- RbMgCrBr6, (11-20) film, about 10 Å thick, with I for the outermost Br: sX-LDA conduction band minimum below the vacuum level 5.6 eV
- cubic CoMgIn<sub>3</sub> (Pm-3m): HSE06 heat of formation 0.2 eV atom⁻¹